We ran r2SCAN on r2SCAN+rVV10 geometries on the adsorbed product of the step Sn(NMe2)4 → Sn(NMe2)3* + NMe2* on TiN(100) (clean surface) (surface coverage 0.86 nm⁻²) (remark: the product may have lower forms) and found that its work function of the adsorbate-covered surface is 2.77 eV.